DFT results

crystal & space group & case & functional & remark & result \\
\hline
PdNiAs & P-62m & - & HSE06 & - & atomic volume 13.5 Å³ per atom \\
tetragonal lead(II) titanate & #99 & - & PBEsol & - & computed minimum direct energy gap 2.341 eV \\
cubic Ti$_3$TaC & #221 & - & LDA+SOC & - & lowest optical phonon frequency at Γ (imaginary shown as negative) 164.2 cm-1 \\
orthorhombic TaPt & #63 & +3% biaxial strain parallel to (010), zero out-of-plane strain & LDA & - & DOS within ~0.2 eV of E$_F$ 0.887 states/eV per atom; Fermi-surface average of v$_F$ 3.106 10⁵ m/s \\
tetragonal Ca$_2$AgIn & #123 & - & r2SCAN & - & density 4.702 g/cm³; mean nearest-neighbour distance 3.236 Å; mean Ag-site bond distance (CN = 8) 3.204 Å \\
rhombohedral Ca$_2$BiSbO$_6$ & #148 & - & PBEsol & - & K$_0$ 125 GPa \\
trigonal SrCaNI & #164 & - & mTASK & doubtful & directionally averaged hole effective mass (harmonic mean) 5.529 m_e \\
hexagonal HfMoC$_2$ & #194 & - & HSE12+SOC & - & atomic volume 11.0 Å³ per atom \\